Computed values

DFT (r2SCAN) run on NaCuPS4 [No. 140] finished: electron mass (in the ab plane) = 1.7 m_e, electron mass (along c) = 0.77 m_e
DFT (r2SCAN) run on AgBiIn4S8 [R3m] finished: electron effective mass = 0.24 electron masses
DFT (r2SCAN) run on V7Fe [No. 139] finished: formation energy = -0.04 eV per atom
DFT (r2SCAN) run on yttrium oxyselenide [No. 164] finished: electron effective mass = 0.67 electron masses
hybrid DFT (HSE06) run on Ba3FeRhO6 [No. 167] finished: computed band gap = 3.00 eV
DFT (r2SCAN) run on Na3Ga3GeO8 [No. 166] finished: electron density of states mass = 0.35 m_e, effective density of conduction states at 300 K = 5.3e+18 per cm³, distance to the next conduction band = 2.81 eV, hole mass = 1.8 m_e, hole density of states mass = 12 m_e, effective density of valence states at 300 K = 1e+21 per cm³
r2SCAN+U+rVV10 shifted to the HSE06 gap run on CsPbVBr6 [No. 5] finished: refractive index at 589 nm (along c) = 1.88, refractive index at 589 nm (along a) = 2.10, refractive index at 589 nm (along b) = 2.15
DFT (r2SCAN) run on YNbCo4B4 [No. 123] (remark: metallic, and in good metals electrons carry most of the heat) finished: bulk over shear modulus = 1.39, longitudinal sound speed = 7.35 km/s, transverse sound speed = 4.45 km/s, mean sound speed = 4.92 km/s, Debye temperature = 666 K, minimum lattice thermal conductivity = 1.9 W/(m K)
r2SCAN shifted to the HSE06 gap run on Sr7Y6SF30 [No. 148] finished: refractive index at long wavelengths = 1.61, electronic permittivity = 2.58, refractive index at 589 nm = 1.62, birefringence at long wavelengths = 0.004, birefringence at 589 nm = 0.004, Abbe number = 64
r2SCAN+U+rVV10 run on Cs2InTiCl6 [No. 71] finished: distance to the next valence band of its spin = 0.00 eV
DFT (r2SCAN) run on bismuth dioxide [No. 15] finished: hole mass (at 3° from the normal to the ab plane) = 1.7 m_e, hole mass (along b) = 5.3 m_e, hole mass (at 3° from a) = 5.3 m_e
DFT (r2SCAN) run on La2Ru2Si2B [No. 12] finished: absorption of a small sphere in water (400 to 700 nm) = 13 μm²/μm³, absorption of a small sphere in water (700 to 1350 nm) = 5.9 μm²/μm³
DFT (r2SCAN) run on Hf3Pd2PtGa3 [No. 174] finished: field gradient Vzz (Ga) = -3.58 ×10²¹ V/m², field gradient's asymmetry (Ga) = 0.94, quadrupole coupling size (Ga) = 14.8 MHz, highest NQR line (Ga) = 8.42 MHz
r2SCAN+rVV10 run on Rb3InNp2S6 [No. 12] finished: site moments (In) = 0.04 μB, site moments (Np) = 3.64 μB
r2SCAN+U run on CePO4 [P6222] finished: distance to the next valence band of its spin = 0.00 eV, distance to the valence top of the other spin = 0.02 eV
DFT (r2SCAN) run on Sc6MgNi2 [No. 71] finished: resistivity times mean free path along worst axis = 35.9 ×10⁻¹⁶ Ω m²
r2SCAN+rVV10 run on Tl3Mg2PaSe6 [No. 12] finished: field gradient Vzz (Mg) = 0.055 ×10²¹ V/m², field gradient's asymmetry (Mg) = 0.74, quadrupole coupling size (Mg) = 0.263 MHz, highest NQR line (Mg) = 0.073 MHz, field gradient Vzz (Pa) = 3.22 ×10²¹ V/m², field gradient's asymmetry (Pa) = 0.18
DFT (r2SCAN) run on IrNb3Te6 [No. 182] finished: reflectance (450 nm) = 46 %, reflectance (550 nm) = 40 %, reflectance (633 nm) = 40 %, reflectance (650 nm) = 42 %
DFT (r2SCAN) run on La2Ir4AlSi3 [P-4m2] finished: computed band gap = 0.00 eV
DFT (r2SCAN) run on W3Mo [R-3m] finished: permittivity at 633 nm (ε1) = 6.7, permittivity at 633 nm (ε2) = 28
r2SCAN+U run on ZnCrP2O7 [No. 2] finished: elastic constant (C11) = 183 GPa, elastic constant (C12) = 113 GPa, elastic constant (C13) = 101 GPa, elastic constant (C22) = 275 GPa, elastic constant (C23) = 75.3 GPa, elastic constant (C33) = 154 GPa
r2SCAN+rVV10 run on C28H26FeN4O18 [No. 2] finished: electrons per atom (filled shells, C 2p) = 2.2, band centre from the Fermi level (filled shells, C 2p) = -6.83 eV, electrons per atom (filled shells, O 2p) = 4.6, band centre from the Fermi level (filled shells, O 2p) = -5.47 eV
r2SCAN+rVV10 run on CsReCl6 [No. 148] finished: field gradient Vzz (Cs) = -1.67 ×10²¹ V/m², field gradient's asymmetry (Cs) = 0.00, quadrupole coupling size (Cs) = 0.139 MHz, highest NQR line (Cs) = 0.030 MHz, field gradient Vzz (Re) = -10.9 ×10²¹ V/m², field gradient's asymmetry (Re) = 0.00
DFT (r2SCAN) run on Zr2NiPt9 [No. 123] finished: largest spin moment within a sphere = 1.33 μB
DFT (r2SCAN) run on Ca2MnAlSe5 [No. 36] finished: mean Bader basin volume (Ca) = 14.3 Å³, mean Bader basin volume (Mn) = 11.9 Å³, mean Bader basin volume (Al) = 6.0 Å³, mean Bader basin volume (Se) = 33.7 Å³
DFT (r2SCAN) run on HfSnMoO6 [No. 102] finished: electron effective mass = 9.50 electron masses
r2SCAN + SOC run on BaVO3(IO3) [No. 1] finished: valence spin splitting = 4 meV, conduction spin splitting = 64 meV
r2SCAN+rVV10 run on C14H14O2Se2 [No. 2] finished: electron density of states mass = 3.6 m_e, effective density of conduction states at 300 K = 1.7e+20 per cm³, distance to the next conduction band = 0.33 eV, hole mass = 3.8 m_e, hole density of states mass = 4.8 m_e, effective density of valence states at 300 K = 2.6e+20 per cm³
hybrid DFT (HSE06) run on TlCeCuS3 [Cmcm] finished: computed least direct gap = 1.64 eV, computed band gap with spin-orbit coupling = 1.39 eV, computed least direct gap with spin-orbit coupling = 1.53 eV
r2SCAN+rVV10 run on Sr6Bi2SbP [No. 14] finished: shear modulus = 14.4 GPa, Young's modulus = 37.4 GPa, Poisson ratio = 0.30, density = 4.62 g/cm³, hydrostatic bulk modulus = 30.2 GPa, universal anisotropy index = 0.34
r2SCAN shifted to the HSE06 gap + SOC run on Ca2PbGeCl8 [No. 10] finished: refractive index at long wavelengths = 1.91, electronic permittivity = 3.67, refractive index at 589 nm = 1.97, birefringence at long wavelengths = 0.050, birefringence at 589 nm = 0.055, Abbe number = 21
r2SCAN+rVV10 run on Ba5Bi2OS [P4/mmm] finished: electron mass (in the ab plane) = 0.22 m_e, electron mass (along c) = 1.1 m_e